DFT results

GGA-PBEsol predicts that CsKMoBr<sub>6</sub> (F-43m, #216) has a K<sub>0</sub> of 13 GPa.
optB88-vdW predicts that InAlSe<sub>2</sub> (R-3m, #166) has a K<sub>0</sub> of 48 GPa.
PET-OMat-S (machine-learned potential) gives Os2Al3Ga (C2) a K<sub>0</sub> of 182 GPa.
GGA-PBEsol predicts that TiMn<sub>2</sub>Ga (Fm-3m, #225) (fixed TiRu<sub>2</sub>Ga cell) (remark: doubtful) has a K<sub>0</sub> of 113 GPa.
PET-OMat-S (machine-learned potential) predicts that PtNiCu<sub>2</sub>Al<sub>6</sub> (P3m1, #156) has a K<sub>0</sub> of 119 GPa.
GGA-PBEsol gives Ru<sub>2</sub>ZnGa (I4/mmm, #139) a K<sub>0</sub> of 189 GPa.
PET-MAD-S 1.6 (machine-learned potential) gives KSn<sub>2</sub>As<sub>2</sub> (R-3m, #166) a K<sub>0</sub> of 37 GPa.
r²SCAN gives AgGaSe2 (P42/m) a K<sub>0</sub> of 9 GPa. Measurements on AgGaSe2 (chalcopyrite, I-42d) find a bulk modulus of 65 GPa.
MACE-MPA-0 (machine-learned potential) gives AlSiTaO<sub>6</sub> (P4<sub>2</sub>nm, #102) a K<sub>0</sub> of 227 GPa.
optB88-vdW predicts that RbKCdTe (F-43m, #216) has a K<sub>0</sub> of 19 GPa.
MACE-MPA-0 (machine-learned potential) predicts that Fe<sub>2</sub>Co<sub>2</sub>Ni<sub>5</sub> (C2/m, #12) has a K<sub>0</sub> of 191 GPa.
HSE gives NiVSb<sub>2</sub> (P6<sub>3</sub>/mmc, #194) a K<sub>0</sub> of 127 GPa.
SevenNet-l3i5 (machine-learned potential) predicts that NiPb<sub>4</sub> (P3<sub>1</sub>21, #152) has a K<sub>0</sub> of 36 GPa.
r²SCAN predicts that ScV<sub>2</sub>B<sub>6</sub> (P6/mmm, #191) has a K<sub>0</sub> of 255 GPa.
MACE-MPA-0 (machine-learned potential) gives ScIn2AlN4 (I4/mmm) a K<sub>0</sub> of 199 GPa.
PET-OMat-S (machine-learned potential) predicts that Mn3Co3Pt2Ni2 (P4mm) has a K<sub>0</sub> of 180 GPa.
PET-OMAD-S (machine-learned potential) gives In<sub>8</sub>P<sub>3</sub>Sb<sub>5</sub> (P3m1, #156) a K<sub>0</sub> of 47 GPa.
PET-OMat-S (machine-learned potential) predicts that V<sub>2</sub>Fe<sub>3</sub>Al (P4/mmm, #123) has a K<sub>0</sub> of 186 GPa.
PET-MAD-S 1.6 (machine-learned potential) gives In<sub>3</sub>AlGa<sub>2</sub>P<sub>3</sub>Sb<sub>3</sub> (P31c, #159) a K<sub>0</sub> of 56 GPa.
PET-OMat-S (machine-learned potential) predicts that Mg<sub>4</sub>La<sub>4</sub>Zn<sub>3</sub>CdIn<sub>4</sub> (P-43m, #215) has a K<sub>0</sub> of 50 GPa.
MACE-MPA-0 (machine-learned potential) predicts that Cd2SeTe (P3m1) has a K<sub>0</sub> of 36 GPa.
r²SCAN gives BaMnWO6 (P312) a K<sub>0</sub> of 104 GPa.
r²SCAN gives InSbTe<sub>2</sub> (P4/mmm, #123) a K<sub>0</sub> of 49 GPa.
GGA-PBEsol gives W<sub>4</sub>PtGaS<sub>8</sub> (F-43m, #216) a K<sub>0</sub> of 143 GPa.